Task: estimate the PBEsol result for a neutral N vacancy defect (Vac_N) (site 2 of 6) in In₃GaAl₂N₆ (space group P3m1, no. 156) (36-atom host supercell).
Answer: average nearest-neighbor outward relaxation at the defect site 0.024 angstrom and max. displacement of host atoms 0.049 angstrom